Calculated properties

We ran TPSS on Zr3NbTi2Ge4 (space group Amm2) and found that its density of states within about 0.4 eV of the Fermi energy is 0.760 states/eV per atom.

When Zn₅Ag₂Ru (space group C2/m) is calculated with vdW-DF-cx (remark: doubtful), the density of states within about 0.4 eV of the Fermi energy is 0.369 states/eV per atom.

We ran MGGAC on a neutral missing La atom (next to 8 La and 4 Mg) in La₃Mg₄ (space group I4/mmm) (simulation box of 35 atoms) and found that its density of states within about 0.4 eV of the Fermi energy is 0.909 states/eV per atom.

When Al substituting for B in SrPt2B (space group P3212) (1 in 9) is calculated with r2SCAN+SOC, the density of states within about 0.4 eV of the Fermi energy is 0.353 states/eV per atom.

When Sn substituting for Ge (site 1 of 2) in SrMgRh2Ge2 (space group P4mm) (1 in 8) is calculated with HSEsol, the density of states within about 0.4 eV of the Fermi energy is 0.309 states/eV per atom.

When Hf5ZrN5 (space group C2/m) is calculated with hybrid DFT (HSE06), the density of states within about 0.4 eV of the Fermi energy is 0.297 states/eV per atom.

We ran DFT (r2SCAN) on a neutral missing In atom in InLa₇ (space group Fm3̄m) (simulation box of 32 atoms) and found that its density of states within about 0.4 eV of the Fermi energy is 1.318 states/eV per atom.

When a neutral missing Sn atom in SnSi₅CGe₅ (space group Pmm2) (simulation box of 48 atoms) is calculated with DFT (r2SCAN), the density of states within about 0.4 eV of the Fermi energy is 0.099 states/eV per atom.

We ran optB88-vdW on a neutral missing Ge atom in RuSrGe₃ (space group P6₃/mmc) (simulation box of 30 atoms) (remark: doubtful: the average over energy may be far from the value at the Fermi level itself, and can even change the other way) and found that its density of states within about 0.4 eV of the Fermi energy is 0.402 states/eV per atom.

We ran hybrid DFT (HSE06) on Ga₂LaSi₂ (space group P3̄m1) and found that its density of states within about 0.4 eV of the Fermi energy is 0.281 states/eV per atom.

When a neutral Co vacancy in FeCo2PtNi4 (space group Pmmm) (32-atom cell) is calculated with r2SCAN+rVV10, the density of states within about 0.4 eV of the Fermi energy is 0.757 states/eV per atom, the spin polarization ratio near the Fermi energy is -62.82 %, the M_tot per cell is 38.73 μB and the largest single-site spin moment (m_max) is 3.138 μB.

When Ta₂La₃N₆ (space group I4/mmm) is calculated with hybrid DFT (HSE06), the density of states within about 0.4 eV of the Fermi energy is 0.148 states/eV per atom.

When Co₃Si (space group P6₃/mmc) is calculated with r2SCAN+rVV10, the density of states within about 0.4 eV of the Fermi energy is 1.049 states/eV per atom.

We ran hybrid DFT (HSE06) on GaAl₃Au₂Rh₄Mn₂Ti₄ (space group Fmm2) and found that its density of states within about 0.4 eV of the Fermi energy is 0.262 states/eV per atom and its ΔE_mix vs. P4̄m2 Ti₂MnRh₂AuGa₂ and P4̄m2 Ti₂MnRh₂AuAl₂ is -0.516 meV/atom.

When Zn₆Y₂Ge₃ (space group P31m) is calculated with DFT-PBEsol, the density of states within about 0.4 eV of the Fermi energy is 0.180 states/eV per atom.

We ran DFT-PBEsol on a neutral O vacancy (4-fold site) in SrNbO3 (space group I4/mcm) (40-atom cell) and found that its density of states within about 0.4 eV of the Fermi energy is 0.278 states/eV per atom.